amorphous In-Zn-O with In:Zn = 2:1, In atom (bonded to 6 O at 2.11 to 2.33 Å), defect-free, quenched sample 4; r2SCAN with semicore states (remark: such values missed their lab check, which had only other elements; a learned potential made the glass); C_Q (e²qQ/h) of ¹¹⁵In: 91 MHz